Computed values

- ZnAl2SeS3 [Cm]: r2SCAN meta-GGA E_f -1.15 eV atom⁻¹
- LaPt₂Al₃ [P6/mmm]: r2SCAN meta-GGA (remark: without LO-TO splitting) highest Γ-point phonon frequency 399 1/cm
- Rh₄Ni [C2/m]: v2-sregTM total magnetic moment per atom 0.17 μ_B/atom
- MgAg₂GeSSe₃ [Cm]: M06-2X theoretical Eg 3.91 eV